Computed values

PBEsol predicts that hexagonal Nb₄InC₂Bi (P6̄m2) has a theoretical E_g of 0.00 eV.
PBEsol+DMFT predicts that the (001) surface of NbCuTe2 (P21/m) (6.9 Å film) has a largest local d moment surviving at long times in the paramagnet of 0.109 μ_B, a largest instantaneous d-shell magnetic moment of 1.728 μ_B and a m*/m_band of 1.079.
HSE06 predicts that the (100) surface plane of monoclinic HfTiS₄ (P2₁) (11.6 Å film) has an electron affinity χ of 5.29 eV.
DD-RSH-CAM predicts that Zr replacing vanadium (Zr(V)) in orthorhombic NaCaVO₄ (Cmcm) (1 in 4) has a net magnetic moment of the simulation cell (spin only) of 1 μ_B.
PBEsol gives the (110) surface plane of orthorhombic YPt₂Ge (Pnma) (7.6 Å film) an electron work function of 4.27 eV.
PET-MAD-S 1.6 (machine-learned potential) predicts that Sn replacing Ti (Sn(Ti)) in hexagonal Hf₅TiN₆ (P6̄m2) (1 in 4) has an energy of substitution of 6.41 eV.
r²SCAN gives neutral Ga on the Ge site (Ga(Ge)) (5-fold site) in tetragonal Ba₂AgGa₄Ge₃ (P4̄m2) (30-atom cell) an average outward relaxation of the first-neighbor shell around the defect of -0.032 Å and a largest displacement magnitude among host-lattice atoms of 0.041 Å.
r²SCAN gives neutral Sr on the Ba site (Sr(Ba)) in trigonal BaSr₂Ca₄ (P3m1) (28-atom cell) a DOS within ~0.4 eV of E_F of 1.278 states/eV per atom.
GAM gives the (10-10) surface of MgCdZnSe3 (P63mc) (7.2 Å film) (remark: doubtful: it includes the strain energy of another functional's geometry) a γ_surf of 0.27 J/m².
MS0 gives W replacing Ta (W(Ta)) in tetragonal TaRhAl₂ (P4/mmm) (1 in 8) (remark: doubtful: it includes the strain energy of another functional's geometry) an energy of substitution of 0.84 eV.
SevenNet-0 (machine-learned potential) gives Ru2CoNi2Al3 (R3m) (remark: without LO-TO splitting) a top zone-centre optical mode of 311 1/cm.
MACE-MPA-0 (machine-learned potential) gives orthorhombic BaCo₂Ga₅ (Immm) a volume per atom of 18.9 Å³/atom.